First-principles data

[r2SCAN+rVV10] CuMg2InSe4 [Cm]: shear modulus = 18.2 GPa, Young's modulus = 49.3 GPa, Poisson ratio = 0.35, density = 4.48 g/cm³, hydrostatic bulk modulus = 55.2 GPa, universal anisotropy index = 0.17
[r²SCAN] HfTaO3N [P21]: elastic constant (C11) = 390 GPa, elastic constant (C12) = 170 GPa, elastic constant (C13) = 130 GPa, elastic constant (C22) = 475 GPa, elastic constant (C23) = 163 GPa, elastic constant (C33) = 402 GPa
[r²SCAN] NiCu2Au [I-4m2, no. 119]: calculated band gap with spin-orbit coupling = 0.00 eV
[r²SCAN] Ti12SnSb3 [Pmmm, no. 47]: magnetic moment = 0.68 μB/atom
[r²SCAN] Tb2Pd2Sn [P4/mbm, no. 127]: nearest neighbours (Pd–Pd) = 2.76 Å, nearest neighbours (Tb–Pd) = 2.84 Å, nearest neighbours (Pd–Sn) = 3.02 Å
[r2SCAN+rVV10] Ca6Sn2NCl [Fm-3m, no. 225]: volume = 25.7 Å³/atom
[r2SCAN shifted to the HSE06 gap] MnCm6Si2S14 [P3]: refractive index at long wavelengths = 2.58, electronic permittivity = 6.65, refractive index at 589 nm = 2.74, birefringence at long wavelengths = 0.016, birefringence at 589 nm = 0.024, onset of direct absorption at 1 per μm = 2.65 eV
[r²SCAN] MgAg4Bi [F-43m, no. 216]: unscreened plasma energy of free electrons = 5.55 eV, lowest plasmon = 9.87 eV, plasmonic quality −ε1/ε2 at 633 nm = 0.33, sunlight absorbed by an opaque piece = 35 %, daylight through a 10 nm film = 20 %, mean interband ε2 from 800 to 2500 nm = 30